crystal  system  functional  shortest intracluster Ta–Ta distance [Å]  d_min to surface Ta [Å]  Q_Bader of the cluster [e]  net spin magnetisation of the cluster by Hirshfeld partitioning [μ_B]  binding energy of the cluster to the surface, relative to the free cluster in the same frozen geometry (positive if bound) [eV]
4-atom Ta cluster on bare θ-TaN(0001), ending in Ta  lowest in energy among the heaped or upright isomers  DFT (PBEsol)  2.46  2.75  -0.09  0.0  14.04